Simulation summary

At the r2SCAN+rVV10 level, the reaction HfCp(NMe2)3 → C11H22HfN3* + H* (by C-H scission; HfCp(NMe2)3 = (cyclopentadienyl)tris(dimethylamido)hafnium) at a full inhibitor layer of HCOOH (bound by HCOOH → CHO2* + ½ H2; 7.6 per nm²) on clean Ru(0001) (lateral cell area: 1.57 nm²) (remark: not checked against measurements; an unconfirmed saddle; the inhibitors move aside, over an unknown barrier) shows a ΔE‡ relative to the separated reactants of 0.05 eV, a transition-state energy relative to the adsorbed state of 1.17 eV and a shift of the transition-state energy by the inhibitor, inhibited less uninhibited surface, each at its best site of 3.10 eV.
According to HSE06-D3(BJ)//r2SCAN+rVV10, the reaction [C2H2N3]* + Hf(NMe2)4 → NMe2* + [C2H2N3]Hf(NMe2)3 (Hf(NMe2)4 = tetrakis(dimethylamido)hafnium) at a full inhibitor layer of 1,2,4-triazole (bound by triazole + OH* → C2H2N3* + H2O; 3.4 per nm²) on amorphous SiO2 surface with an OH density of 4.1 nm⁻² (lateral cell area: 1.45 nm²) (remark: not checked against measurements; from a constrained structure, not a true saddle; one patch of a glass that a learned potential made; the slab has a lower form) has a ΔE‡ relative to the separated reactants of -0.09 eV and a transition-state energy relative to the adsorbed state of 0.89 eV.
At the rev-vdW-DF2//r2SCAN+rVV10 level, the reaction Ru(EtCp)2 → C14H17Ru* + H* (by C-H scission; Ru(EtCp)2 = bis(ethylcyclopentadienyl)ruthenium) at a full inhibitor layer of butanethiol (bound by BuSH → C4H9S* + ½ H2; 5.9 per nm²), less one molecule per cell, on clean Mo(110) (lateral cell area: 1.54 nm²) (remark: not checked against measurements; an unconfirmed saddle; the inhibitors move aside, over an unknown barrier) shows a ΔE‡ relative to the separated reactants of 1.26 eV, a transition-state energy relative to the adsorbed state of 1.88 eV and a shift of the transition-state energy by the inhibitor, inhibited less uninhibited surface, each at its best site of 3.95 eV.
According to rev-vdW-DF2//r2SCAN+rVV10, the reaction MoCl5 → MoCl5* (in which the surface's Si-N bond parts) on amorphous Si3N4 with 4.3 NH2 and 4.3 NH per nm² (1.16 nm² cell) (remark: r2SCAN+rVV10 missed its lab check on barriers; its edge-sharing tetrahedra may be unusually reactive; one patch of a glass that a learned potential made; the slab has a lower form) has a ΔE‡ relative to the separated reactants of -0.91 eV.